PET-OMat-S+D3(BJ) (machine-learned potential) gives C40 CrSi2 (+2.4% uniaxial strain along [0001]) a ΔE vs. the undeformed cell of 6.271 meV/atom and an applied uniaxial stress (σ > 0 for tension) of 7.269 GPa.
rigid-ion Morse (force field) predicts that SnSi3O8 (C2) (+1% biaxial strain in the (001) plane) has a ΔE vs. the undeformed cell of 0.293 meV/atom and an avg. in-plane stress (+ = tension) of 0.320 GPa.
MACE-MPA-0 (machine-learned potential) gives MgHfSi2O7 (C2) (+1.5% uniaxial strain along [010]) a ΔE vs. the undeformed cell of 1.332 meV/atom and an applied uniaxial stress (σ > 0 for tension) of 2.419 GPa.
DFT (PBEsol) gives orthorhombic Ba2LaCu3O7 (+1% biaxial strain in the (001) plane) (remark: doubtful) a ΔE vs. the undeformed cell of 1.883 meV/atom and an avg. in-plane stress (+ = tension) of 2.648 GPa.
PET-OMAD-S (machine-learned potential) gives ordered Sn0.125Si0.875C (No. 160) (+1% biaxial strain in the (0001) plane) a ΔE vs. the undeformed cell of 3.546 meV/atom and an avg. in-plane stress (+ = tension) of 5.003 GPa.
GFN1-xTB (tight binding) gives wurtzite AlP (P63mc) (+2.25% shear strain between [11-20] and [0001]) a ΔE vs. the undeformed cell of 1.048 meV/atom and a shear stress of 0.696 GPa.
MEAM (force field) gives L11 PtCu (R-3m) (+2% uniaxial strain along [0001]) a ΔE vs. the undeformed cell of 2.204 meV/atom and an applied uniaxial stress (σ > 0 for tension) of 2.550 GPa.
DFT (PBE) gives HgZnSeTe (R3m) (+2.4% biaxial strain in the (0001) plane) a ΔE vs. the undeformed cell of 8.415 meV/atom and an avg. in-plane stress (+ = tension) of 1.812 GPa.
CHGNet 0.3.0 (machine-learned potential) gives zincite (ZnO) (+2.4% uniaxial strain along [0001]) a ΔE vs. the undeformed cell of 2.657 meV/atom and an applied uniaxial stress (σ > 0 for tension) of 2.938 GPa.
r2SCAN meta-GGA predicts that Te (No. 221) (-3% uniaxial strain along [110]) (remark: doubtful) has a ΔE vs. the undeformed cell of 1.860 meV/atom.
DFT (PBE) predicts that wurtzite AlN (-2% biaxial strain in the (0001) plane) has a ΔE vs. the undeformed cell of 12.57 meV/atom and an avg. in-plane stress (+ = tension) of -9.676 GPa.
PET-OMat-S (machine-learned potential) predicts that ordered Ga0.5Al0.5P0.5Sb0.5 (No. 160) (+3% biaxial strain in the (10-10) plane, other dimensions held) has a ΔE vs. the undeformed cell of 18.54 meV/atom and an avg. in-plane stress (+ = tension) of 3.713 GPa.
PET-OMAD-S (machine-learned potential) gives RuNiGe4 (No. 166) (+2% biaxial strain in the (10-10) plane, other dimensions held) a ΔE vs. the undeformed cell of 9.845 meV/atom and an avg. in-plane stress (+ = tension) of 4.812 GPa.
CHGNet 0.3.0 (machine-learned potential) gives TiCo6Ge3Si3 (No. 156) (-3% biaxial strain in the (0001) plane) a ΔE vs. the undeformed cell of 15.74 meV/atom and an avg. in-plane stress (+ = tension) of -6.962 GPa.
DFT (PBE) gives YSiGeNbS8 (No. 119) (-3% biaxial strain in the (001) plane) a ΔE vs. the undeformed cell of 16.71 meV/atom and an avg. in-plane stress (+ = tension) of -4.292 GPa.
DFT (PBEsol) gives BaLiTeF (No. 129) (-1.6% biaxial strain in the (110) plane) a ΔE vs. the undeformed cell of 2.583 meV/atom and an avg. in-plane stress (+ = tension) of -1.076 GPa.
MACE-MPA-0 (machine-learned potential) predicts that V4Zn5 (No. 139) (+1.6% biaxial strain in the (001) plane) has a ΔE vs. the undeformed cell of 2.386 meV/atom and an avg. in-plane stress (+ = tension) of 1.734 GPa.
PET-OMat-S (machine-learned potential) predicts that hcp Os (+2% uniaxial strain along [11-20], other dimensions held) has a ΔE vs. the undeformed cell of 11.20 meV/atom and an applied uniaxial stress (σ > 0 for tension) of 12.10 GPa.
SevenNet-l3i5 (machine-learned potential) predicts that beta-TaNO (+1% uniaxial strain along [100]) has a ΔE vs. the undeformed cell of 0.862 meV/atom and an applied uniaxial stress (σ > 0 for tension) of 2.527 GPa.
DFT (PBEsol) predicts that Sn4Ge2SeTe5 (No. 156) (-3% biaxial strain in the (0001) plane) has a ΔE vs. the undeformed cell of 10.75 meV/atom and an avg. in-plane stress (+ = tension) of -1.213 GPa.
SCC-DFTB+LJ (tight binding) gives a sheet of C (+1.5% uniaxial strain in its plane, at right angles to a shortest lattice vector) a ΔE vs. the undeformed cell of 7.144 meV/atom and a σ2D (uniaxial, tensile positive) of 5.716 N/m.
rigid-ion Morse (force field) predicts that Cu2O (No. 224) (+3% uniaxial strain along [111]) has a ΔE vs. the undeformed cell of 1.883 meV/atom and an applied uniaxial stress (σ > 0 for tension) of 1.536 GPa.
PET-OMAD-S+D3(BJ) (machine-learned potential) predicts that cubic perovskite CsCaF3 (No. 221) (+2% biaxial strain in the (001) plane) has a ΔE vs. the undeformed cell of 5.419 meV/atom and an avg. in-plane stress (+ = tension) of 2.349 GPa.
DFT (PBEsol) predicts that ordered W0.75Mo0.25O3 (No. 107) (+0.75% biaxial strain in the (100) plane) has a ΔE vs. the undeformed cell of 1.866 meV/atom and an avg. in-plane stress (+ = tension) of 3.189 GPa.
DFT-LDA predicts that beta-BiI (+3.6% biaxial strain in the (100) plane) has a ΔE vs. the undeformed cell of 10.48 meV/atom and an avg. in-plane stress (+ = tension) of 1.134 GPa.
MACE-MPA-0 (machine-learned potential) gives Sc2InHf2N5 (No. 166) (-1% uniaxial strain along [11-20]) a ΔE vs. the undeformed cell of 1.286 meV/atom and an applied uniaxial stress (σ > 0 for tension) of -3.063 GPa.
MACE-MPA-0 (machine-learned potential) predicts that ordered Cd0.5Zn0.5WO4 (No. 3) (+1.5% shear strain between [001] and [010]) has a ΔE vs. the undeformed cell of 0.498 meV/atom and a shear stress of 0.855 GPa.
MEAM (force field) predicts that MnFeCo2Ni4 (No. 25) (-0.5% uniaxial strain along [001]) has a ΔE vs. the undeformed cell of 0.144 meV/atom and an applied uniaxial stress (σ > 0 for tension) of -0.814 GPa.
PET-OMat-S (machine-learned potential) gives Fe5PtNi4 (No. 123) (+3.6% shear strain between [100] and [001]) a ΔE vs. the undeformed cell of 6.963 meV/atom and a shear stress of 4.927 GPa.
GFN1-xTB (tight binding) gives B20 CoSi (-1.5% biaxial strain in the (001) plane) a ΔE vs. the undeformed cell of 5.721 meV/atom and an avg. in-plane stress (+ = tension) of -5.532 GPa.
PET-OMAD-S+D3(BJ) (machine-learned potential) predicts that Ti2ZrSnO8 (No. 82) (-1.2% uniaxial strain along [001]) has a ΔE vs. the undeformed cell of 1.049 meV/atom and an applied uniaxial stress (σ > 0 for tension) of -2.768 GPa.
WC gives ordered Mg0.5Zn0.5O (No. 156) (-1% biaxial strain in the (0001) plane) a ΔE vs. the undeformed cell of 1.513 meV/atom and an avg. in-plane stress (+ = tension) of -2.061 GPa.